{"formula": "polar orthorhombic (Pca21) ZrO2", "case": "(011) film at +3% biaxial strain, lowest unconstrained path found for polarization reversal in 32 formula units", "xc": "GGA-PBEsol", "remark": "not checked against measurements; the path passes a structure below both polar states", "barrier height for polarization switching [meV per formula unit]": 18.1}
{"formula": "metal-ferroelectric-metal stack of (001)-oriented P4mm PbZr₀.₅Ti₀.₅O₃ and Pd(001) electrodes at zero bias", "case": "16 cation planes thick, ending in (Zr,Ti)O2 below and PbO above, ordered alloy, fcc Pd strained to fit the film, single domain", "xc": "PBEsol with a finer k-mesh on r2SCAN+rVV10 geometries", "remark": "not checked against measurements; an interface reacted", "energy difference between the two polarisation directions (upward minus downward) [J/m^2]": -0.98}
{"formula": "layered hexagonal (held flat) GaN with Be on 16.7% of the cation sites and Zr on 16.7% of the cation sites", "case": "stress-free, one quasi-random Ga32Be8Zr8N48 cell", "xc": "r2SCAN+rVV10", "remark": "not checked against measurements", "lattice constant a [Å]": 3.298, "c-axis length [Å]": 4.775}
{"formula": "HfO2", "sg": "Pca21", "case": "C on O's site next to Y on Hf's site, charge 0, spin 1/2, on the O site with 4 Hf at a mean 2.18 Å, about C1 symmetry, nucleus: Hf with 6 O at 2.03 to 2.23 Å and 1 C at 2.21 Å, 2.21 Å from the atom with the most spin", "xc": "DD-PBE0 on HSE06 geometries", "remark": "the electron may be partly the host's own", "spin density integrated over the atom's Voronoi cell [electrons]": -0.002}
{"formula": "aluminium nitride (AlN)", "case": "carbon-on-aluminum substitution, net spin 1 μB at charge -2 and 0 μB at charge -3, in a metastable form at charge -3", "xc": "DD-r2SCAN", "remark": "it has rearranged away from the named sites; one charge is never the lowest (negative U)", "E(2−/3−) - E_VBM [eV]": 5.69, "E_CBM - E(2−/3−) [eV]": 0.95}
{"formula": "aqueous acid attack by H₃O⁺ on cluster-modeled InAs (InCl₂(H₂O)-AsH₂) with hydrolytic In-As bond rupture", "case": "3 further explicit waters, etchant at 1 mol/L, hydrolysis", "xc": "r2SCAN-D4/SMD//B3LYP-D4", "remark": "this method missed its lab check; the metal has fewer neighbors than in many solids, so may react far more easily than its film; the metal may hold too few waters; ωB97M-V's barriers on metals are below measured ones", "log10 of the per-bond transition state theory rate in s⁻¹ at 25 °C in 1 M etchant": 2.1}
{"formula": "rutile titanium(IV) oxide", "sg": "P4₂/mnm", "case": "cobalt-on-titanium substitution, charge +2, spin 3/2, about Cs symmetry, nucleus: O with 1 Co at 1.83 Å and 2 Ti at 2.17 to 2.20 Å, with the most spin, mean of 2 alike", "xc": "HSE06", "remark": "a lower, rearranged state exists", "isotropic ¹⁷O hyperfine constant A_iso [MHz]": -18.6, "anisotropic ¹⁷O hyperfine coupling constant b (A∥ = a + 2b) [MHz]": -41.4, "nuclear quadrupole coupling constant of ¹⁷O [MHz]": -11.6, "electric field gradient asymmetry parameter": 0.62, "spin density integrated over the atom's Voronoi cell [electrons]": 0.832, "PAW-sphere s spin population of the atom [electrons]": 0.013}
{"formula": "thermal ALD, Co(tmeda)Cl₂ → (CH₃)₃CNH₂, Co on Co(0001)", "case": "doses: 10 Pa for 2 s then 100 Pa for 10 s, with 5 s purges, tmeda: tetramethylethylenediamine", "xc": "a mean-field microkinetic model on rev-vdW-DF2 (worse than guessing on published processes)", "remark": "this model missed its lab check; the model has no sink for the precursor's carbon, so any that stays limits growth; saturation is unsure, as dense layers rebuild the surface; no growth of Co; that may be false, as this functional puts deposition too far uphill", "net areal density of Co atoms added per cycle at 300 °C [atoms/nm²]": 0.00}
{"formula": "bare Si(100), with buckled dimers (p(2×2))", "case": "C atom (bonded to 3 H and C) of intact adsorbed Pt(MeCp)Me3, coverage 0.85 per nm²", "xc": "r2SCAN+rVV10", "remark": "partly dissociated, with a bond stretched by over 18%; at best metastable, as a reacted form is lower", "height above the topmost non-hydrogen atom of the adsorbate-free surface [Å]": 4.3}
{"formula": "one additional O atom incorporated in an amorphous W₆₄B₂₀N₁₆ matrix", "case": "in one cell, at the highest saddle of the easiest endless path, with nearby atoms W 1.97, W 2.03, W 2.18 Å away, without zero-point energy", "xc": "RPBE on rescaled r2SCAN geometries", "remark": "not checked against measurements; an unconverged hop may be higher; for H in metallic glasses such barriers are mostly above the measured ones; a learned potential made the glass", "energy barrier to permeation per permeating atom measured from gas-phase O₂ (S = 1) [eV]": -0.14}
{"formula": "zinc-blende boron nitride", "case": "silicon-on-boron substitution adjacent to an oxygen-on-nitrogen substitution, charge +1, spin 1/2, about Cs symmetry, nucleus: N with 4 B at 1.51 to 1.57 Å, 1.51 Å from the atom with the most spin, mean of 2 alike", "xc": "r2SCAN on HSE06 geometries", "remark": "this charge is never the stable one", "e²Qq/h (¹⁴N) [MHz]": 0.29, "spin density integrated over the atom's Voronoi cell [electrons]": 0.031}
{"formula": "initially bare rutile SnO2(110), after replacing 2.3 O per nm² by 2 Br each", "case": "1.29 nm² cell", "xc": "r2SCAN+rVV10", "remark": "from a provisional projection; sensitive to the slab's thickness", "⟨ICOHP⟩ of intact Sn–O back bonds, before modification, surface Sn sites taking up 1 added Br [eV]": -4.54, "avg. ICOHP (Sn–O back bonds, intact), after modification, surface Sn bound to 1 added Br [eV]": -4.59}
{"formula": "gaseous Cr(CO)5(CNMe)", "case": "name: pentacarbonyl(methyl isocyanide)chromium", "xc": "G0W0@ωB97X-D3(BJ)//ωB97X-D3(BJ)", "remark": "not checked against measurements", "E_B of occupied level 1 (numbered from the HOMO, degenerate levels grouped) [eV]": 7.4, "E_B of occupied level 2 (numbered from the HOMO, degenerate levels grouped) [eV]": 7.6, "E_B of occupied level 3 (numbered from the HOMO, degenerate levels grouped) [eV]": 12.9, "E_B of occupied level 4 (numbered from the HOMO, degenerate levels grouped) [eV]": 13.1, "E_B of occupied level 5 (numbered from the HOMO, degenerate levels grouped) [eV]": 13.7, "E_B of occupied level 6 (numbered from the HOMO, degenerate levels grouped) [eV]": 14.0}
{"formula": "MoO₂I₂ on O-precovered Mo(321) (10.8 O/nm²)", "case": "1.11 nm² cell", "xc": "rev-vdW-DF2", "remark": "the layer rearranges into a higher form than its reference, and a lower one may exist; it may split as it lands", "q_ads (Bader) [e]": -1.68, "ΔΦ_ads [eV]": 0.04, "ω_max of the adsorbate (harmonic) [cm⁻¹]": 556}
{"formula": "bare Ru(0001)", "case": "band of the bend of SiH bonded to three Ru (mixed with the antisymmetric stretch of H bonded to Ru and Si; symmetric stretch of H bonded to Ru and Si; the higher in wavenumber of 2 such; one mode per cell) at the reacting site before the step SiH3* → SiH2* + H* (earlier: SiH4 dissociates at its bond to H), 1.0 nm² cell", "xc": "r2SCAN+rVV10", "remark": "such values missed their lab check in r2SCAN+rVV10; other bonds also changed, which the equation doesn't show", "harm. freq. [cm⁻¹]": 750, "harmonic freq. (deuterated, H → D) [cm⁻¹]": 532}
{"formula": "Cl diffusion along the coincidence interface of Ir(111) with bcc Ta(110)", "case": "matched at 6:5 surface cells, rotated by 19.5°, Ta strained by 0.8% and -1.3%", "xc": "GGA-PBEsol", "remark": "the same calculation in r2SCAN missed its lab check; an idealized interface; metastable, as the host can rebuild around the defect", "energy of the Cl–vacancy complex on Ir sites above the most stable Cl configuration there [eV]": 0.00}